Task: estimate the GGA-PBEsol result for LuAlO3 (R3c).
Answer: cell volume per atom 9.9 A^3/atom